{"formula": "Lu2CrO6", "sg": "I-42m", "xc": "TASK", "remark": "doubtful", "electron effective mass [electron masses]": 1.76}
{"formula": "ordered Cd0.25Zn0.75WO4", "sg": "P2", "case": "+2% biaxial strain in the (100) plane", "xc": "HISS", "theoretical band gap [eV]": 5.1}
{"formula": "Cu3HfS4", "sg": "P-43m", "case": "on the lattice of HfAg3S4", "xc": "HISS", "remark": "without LO-TO splitting", "highest zone-center phonon [cm⁻¹]": 407}
{"formula": "Li2NaN9", "sg": "C2/m", "xc": "optPBE-vdW", "formation energy [eV per atom]": -0.2}
{"formula": "InSbS4", "sg": "P2/m", "case": "-1.5% uniaxial strain along [010], other dimensions held", "xc": "optPBE-vdW", "theoretical smallest direct gap [eV]": 0.548}
{"formula": "Sn4PdCo2", "sg": "R-3m", "xc": "DFT-LDA", "formation energy [eV per atom]": -0.3}
{"formula": "Ni5V", "sg": "P-62m", "xc": "PET-OMat-S (machine-learned potential)", "volume [Å³ per atom]": 11}
{"formula": "AlAu2Hf", "sg": "Fm-3m", "xc": "SCAN", "density of states within about 0.2 eV of the Fermi level [states/eV per atom]": 0.268, "mean Fermi velocity [10⁵ m/s]": 8.922}